First-principles data

Compound & Space group & Case & Functional & Result \\
\hline
antifluorite Mg₂Pb & - & - & optB88-vdW & density of states within about 0.4 eV of the Fermi level 0.162 states/eV per atom \\
La7Ir3 & P63mc & neutral H interstitial, 40-atom cell, La-rich & GGA-PBEsol & formation energy -0.85 eV \\
monoclinic Ag₂Al & No. 12 & (100) face, thickness t = 14.8 Å & r2SCAN meta-GGA & density of states within about 0.2 eV of the Fermi level 0.281 states/eV per atom \\
orthorhombic BeSiN₂ & - & (100) face, thickness t = 7.5 Å & HSE06 hybrid DFT & computed band gap 3.84 eV \\